Calculated properties

NbCo$_{3}$ (P3m1, trigonal) was studied in r2SCAN meta-GGA (remark: not the ground state), where its density of states within about 0.4 eV of the Fermi level equals 1.134 states/eV per atom, its spin polarisation near the Fermi level equals -32.11 % and its largest spin moment on one atom equals 1.798 μB.